Simulation summary

| Compound | System | Method | Remark | Result |
|---|---|---|---|---|
| α-cristobalite SiO2(101) with 4.9 single silanols per nm² | reaction O-SiH(NMe2)2* + H2O → O-SiH(NMe2)(OH)* + HNMe2 (co-reactant's ligand exchange; following O-H* + SiH(NMe2)3 → O-SiH(NMe2)2* + HNMe2; the grafted Si is bonded to one O of the surface), 1.63 nm² cell | transition-state theory on rev-vdW-DF2//r2SCAN+rVV10 | r2SCAN+rVV10 missed its lab check on barriers; a higher saddle may lie on the way | log10 of the rate coefficient in s⁻¹ for crossing the barrier out of the adsorbed state at 300 °C 4.7; log10 of the rate coefficient in s⁻¹ for crossing the barrier out of the adsorbed state at 400 °C 5.7 |
| otherwise Cl-terminated Si(001)-(2×1) | reaction Ge2H6(g) → GeH3* + GeH3* (dissociative adsorption) at the two atoms of one dimer (bare Si and bare Si), surface supercell of 2.36 nm² | transition-state theory on rev-vdW-DF2//r2SCAN+rVV10 | r2SCAN+rVV10 missed its lab check on barriers; a lower path may exist | log10 of the rate coefficient in s⁻¹ for crossing the barrier out of the adsorbed state at 800 °C 8.7; log10 of the rate coefficient in s⁻¹ for crossing the barrier out of the adsorbed state at 1000 °C 9.4 |
| otherwise clean Si0.5Ge0.5(001)-2×1 with its in-plane lattice constant fixed to that of Si (strain −2.0%) | reaction PH2* → PH* + H* (decomposition of an adsorbed fragment; the group's H moves to a surface Si atom that is two bonds from its site, and its P atom bonds to a surface Ge atom that is two bonds from its site) at the two atoms of one dimer (Si-PH2 and Si-H), surface supercell of 2.36 nm² | transition-state theory on rev-vdW-DF2//r2SCAN+rVV10 | r2SCAN+rVV10 missed its lab check on barriers; a state with two lone dangling bonds may have a lower, spin-polarized form; one random arrangement of the alloy; the reference surface relaxed to a lower form | common logarithm of the reaction rate constant over the barrier (s⁻¹) at T = 400 °C 6.3; common logarithm of the reaction rate constant over the barrier (s⁻¹) at T = 600 °C 7.8; common logarithm of the reaction rate constant over the barrier (s⁻¹) at T = 800 °C 8.7; common logarithm of the reaction rate constant over the barrier (s⁻¹) at T = 1000 °C 9.3 |